Calculated properties

- RbAu$_2$TaTe$_4$ (space group P2, monoclinic): r²SCAN D$_{calc}$ 6.55 g/cm^3, E$_{coh}$ per atom 3.59 eV per atom
- Rb$_2$AgP (space group Cmcm, orthorhombic): r2SCAN+rVV10 ΔH$_f$ -0.41 eV per atom
- ScSbTe (space group P4/nmm, tetragonal), treated as non-magnetic: r²SCAN modulus of elasticity in shear 32 GPa, Young's modulus 84 GPa
- lithium iron(II) chloride (Li$_2$FeCl$_4$) (space group Imma, orthorhombic): r2SCAN+U largest local moment 3.61 μ_B, volume magnetization μ$_{0M}$ 0.00 T, energetic preference for ferromagnetism over the lowest-lying alternative ordering -1 meV per magnetic atom
- La$_4$CuHg$_3$ (space group P4/mmm, tetragonal): r²SCAN ΔH$_f$ -0.46 eV per atom
- BaSr$_2$Ti$_2$N$_5$ (space group I4/mmm, tetragonal): r²SCAN ΔH$_f$ -1.31 eV per atom
- Ag$_5$Cu$_3$S$_4$ (space group P2/m, monoclinic): r2SCANh V/N 19.9 Å^3/atom
- KGeTaO5 (space group Pna21): HSEsol ΔH$_f$ -2.45 eV per atom